Computed values

With PET-OMAD-S (machine-learned potential), we obtain for rutile SnO2 (space group P42/mnm) a B0 of 182 GPa. Experiment gives it a bulk modulus of 200 GPa (cassiterite, isothermal).
Calculations on stannite copper cadmium tin selenide with PET-OMAD-S (machine-learned potential) yield a B0 of 60 GPa.
With PET-OMat-S+D3(BJ) (machine-learned potential), we obtain for In4TeSeS2 (space group Cm) a B0 of 27 GPa.
With PBEsol, we obtain for Ga6P3SbAs2 (space group Cm) a B0 of 72 GPa.
With r2SCAN, we obtain for GeHfNi (space group No. 62) a B0 of 175 GPa.
With rVV10, we obtain for GeScTe3 (space group No. 162) a B0 of 28 GPa.
Calculations on Co7Ge (space group No. 225) with HSE06 yield a B0 of 156 GPa.
With PET-OMat-S (machine-learned potential), we obtain for ordered Mg0.75Hg0.25S (space group No. 65) (remark: doubtful: the cell is unstable against strain in DFT) a B0 of 73 GPa.
With r2SCAN, we obtain for Au2Si2Y (space group No. 139) a B0 of 128 GPa.
Calculations on Sc2MoAlGa2 (space group C2/m) with PBEsol yield a B0 of 115 GPa.
Calculations on antiperovskite CTlY3 with PET-OMAD-S (machine-learned potential) yield a B0 of 78 GPa.
Calculations on BaCaGe2O6 (space group Fm-3m) with PBEsol yield a B0 of 175 GPa.
With PET-MAD-S 1.6+D3(BJ) (machine-learned potential), we obtain for AsFTe (space group No. 156) (remark: doubtful: it relaxed to a cell whose proportions differ from the given one's by over 8%) a B0 of 46 GPa.
Calculations on CoNiGe2Si2 (space group R-3m) with SevenNet-0 (machine-learned potential) yield a B0 of 133 GPa.
Calculations on ordered Pb2SnS1.5Se1.5 (space group No. 12) with MACE-MPA-0 (machine-learned potential) yield a B0 of 47 GPa.
With rVV10, we obtain for S2Sb3ScSe4 (space group No. 6) a B0 of 33 GPa.
Calculations on In2La2N7Sc3 (space group No. 160) with MACE-MPA-0 (machine-learned potential) yield a B0 of 160 GPa.
Calculations on ordered Cs0.5Rb0.5LiHgTe2 (space group No. 35) with PBEsol yield a B0 of 16 GPa.
Calculations on MoNb7Ti4 (space group No. 139) with SevenNet-l3i5 (machine-learned potential) yield a B0 of 149 GPa.
With PET-OMAD-S (machine-learned potential), we obtain for half-Heusler GePtTi (space group No. 216) a B0 of 155 GPa.
With PET-MAD-S 1.6 (machine-learned potential), we obtain for ordered BaCdZn0.5Hg0.5Au2 (space group No. 21) a B0 of 58 GPa.
Calculations on BiCo2SbZr2 (space group No. 115) (m/n superlattice, m = 1, n = 1) with PBEsol yield a B0 of 142 GPa.
With SevenNet-l3i5 (machine-learned potential), we obtain for GaInSSe2 (space group No. 9) a B0 of 17 GPa.
Calculations on LaMgZn2 (space group Amm2) with HSE06 yield a B0 of 44 GPa.